Simulation summary

compound  system  method  remark  result
H–Si(100)(2×1) with one Si–H bond per dimer atom  F atom (bonded to Si of the surface; one of 2 alike) of reacted NF3 (split into FN (on Si) and 2 × F (on Si)), adsorbed at a surface density of 0.85 × 10¹⁴ per cm²  PBEsol ΔSCF on r2SCAN+rVV10 geometries  not checked against measurements; other products may be lower  core-level F 1s binding-energy shift (relative to F bonded to N in gaseous NF3) -3.90 eV
Ru(0001) with one hcp-bound O atom per four top-layer Ru atoms (2×2 periodicity)  F atom (bonded to Si, and to Ru of the surface) of intact adsorbed SiMe3F, adsorbed at a surface density of 0.99 × 10¹⁴ per cm²  RPBE ΔSCF on r2SCAN+rVV10 geometries  not checked against measurements  core-level F 1s binding-energy shift (relative to F bonded to Si in gaseous SiMe3F, after adding the adsorbate-free surface's work function) -0.66 eV